Compound, Symmetry, System, Theory, Remark, ⁹¹Zr quadrupole coupling constant C_Q [MHz]
monoclinic ZrO2, P21/c, "La on Zr's site next to interstitial H, charge -1, spin 1/2, about C1 symmetry, nucleus: Zr with 7 O at 2.04 to 2.26 Å, 3.34 Å from the atom with the most spin", r2SCAN on HSE06 geometries, not checked against measurements; this charge is never the stable one, -26.0